crystal & case & theory & remark & core-level Sn 3d binding-energy shift (relative to Sn on Ge's site at charge 0) [eV] \\
\hline
diamond-cubic Ge & interstitial fluorine atom next to substitutional tin, at the measured lattice, charge +1, atom: Sn with 1 F at 2.08 Å and 3 Ge at 2.55 to 2.57 Å, part of the defect & PBEsol ΔSCF on r2SCAN geometries & such values missed their lab check, which had only other elements; one k-point can split like atoms by about 0.3 eV; less sure, as charge may have moved towards the hole & 0.67 \\